At the r2SCAN meta-GGA level, Te_P in GaP (charge state +1) (remark: such values missed their lab check, which had only other elements; one k-point can split like atoms by about 0.3 eV) shows an initial-state Ga 2p core-level binding-energy shift relative to the perfect crystal, averaged over 4 atoms 2.6 Å from the defect center of 0.52 eV and an initial-state P 2p core-level binding-energy shift relative to the perfect crystal, averaged over 11 atoms 3.9 Å from the defect center of 0.33 eV.

According to r2SCAN meta-GGA, the As_Ga–S_As center in GaAs (charge state +1) (remark: such values missed their lab check, which had only other elements; one k-point can split like atoms by about 0.3 eV) has an initial-state Ga 2p core-level binding-energy shift relative to the perfect crystal, averaged over 3 atoms 3.0 Å from the defect center of 0.42 eV and an initial-state Ga 2p core-level binding-energy shift relative to the perfect crystal, averaged over 5 atoms 4.3 Å from the defect center of 0.32 eV.

According to r2SCAN meta-GGA, the As_N–Ca_Ga center in GaN (charge state +3) (remark: such values missed their lab check, which had only other elements) has a Ga 2p E_B(defective) − E_B(pristine) in the initial-state picture for an atom 3.0 Å from the defect centre of 1.54 eV, a Ga 2p E_B(defective) − E_B(pristine) in the initial-state picture for an atom 3.1 Å from the defect centre of 1.47 eV, a Ga 2p E_B(defective) − E_B(pristine) in the initial-state picture for an atom 3.3 Å from the defect centre of 1.01 eV, a Ga 2p E_B(defective) − E_B(pristine), initial state only, single atom, 3rd highest value of 3 kinds of site at 3.5 Å from the defect centre of 1.12 eV, an initial-state Ga 2p core-level binding energy shift relative to the pristine crystal for an atom 3.5 Å from the defect center (2nd highest value among 3 inequivalent site types at that distance) of 1.36 eV and an initial-state Ga 2p core-level binding-energy shift relative to the perfect crystal (single atom 3.5 Å from the defect center, highest value among 3 inequivalent sites at that distance) of 1.75 eV.

According to r2SCAN meta-GGA, the C_O–Ti_Ga center in beta-Ga2O3 (charge state +1, O site with 3 Ga neighbours at 1.84–1.94 Å and Ga site with 6 O neighbours at 1.94–2.07 Å) (remark: such values missed their lab check, which had only other elements) has an initial-state Ga 2p core-level binding-energy shift relative to the perfect crystal, averaged over 2 atoms 2.5 Å from the defect center of 0.15 eV, an initial-state Ga 2p core-level binding-energy shift relative to the perfect crystal, averaged over 2 atoms 3.0 Å from the defect center of 0.81 eV, a Ga 2p E_B(defective) − E_B(pristine) in the initial-state picture for an atom 3.2 Å from the defect centre of 0.39 eV and a Ga 2p E_B(defective) − E_B(pristine) in the initial-state picture for an atom 4.0 Å from the defect centre of 0.55 eV.